{"compound": "AlCa3P3", "space_group": "Pnma", "method": "HSE06", "calculated Eg (direct) [eV]": 1.54}
{"compound": "lithium tetrahydroberyllate (Li2BeH4)", "space_group": "Fd-3m", "method": "HSE06", "calculated Eg (direct) [eV]": 5.53}
{"compound": "Ba2P7I", "space_group": "P21/m", "method": "HSE06", "calculated Eg (direct) [eV]": 2.55}
{"compound": "ordered In0.25Al0.75N", "space_group": "Pmn21", "method": "HSE06", "calculated Eg (direct) [eV]": 3.93}